DFT results

| Compound | Symmetry | Functional | Hole Fermi surface complexity factor (HSE06) | HSE06 hole effective mass along the lightest direction [m0] | HSE06-calculated hole mass m_h along the highest-mass direction [m0] | Minimum vertical separation between the two highest valence bands near the VBM (HSE06) [eV] | Assured HSE06 complexity factor for holes | Assured m*_DOS,h (HSE06) [m0] |
|---|---|---|---|---|---|---|---|---|
| Hg2Mg3Te5 | I-4m2 | HSE06 | 0.9 | 0.50 | 3.49 | 0.08 | 0.9 | 0.67 |
| CuPt-ordered AlGaAs2 | - | HSE06 | 1.4 | 0.43 | 0.57 | 0.02 | 1.4 | 0.59 |
| BeCdSi2P4 | I-4 | HSE06 | 1.5 | 0.52 | 0.52 | 0.05 | 1.5 | 0.68 |
| CuLaBaSe3 | Pnma | HSE06 | 1.0 | 0.89 | 1.32 | 0.03 | 1.0 | 1.09 |